Computed values

According to DFT-r2SCAN, monoclinic Sr3Cu2Sn4 (space group C2/m) has a maximum ρλ over the transport axes of 57.8 ×10⁻¹⁶ Ω m².

According to DFT-r2SCAN, rhombohedral Fe3Al13 (space group R3c) has a Fe–Al nearest-neighbor distance of 2.44 Å.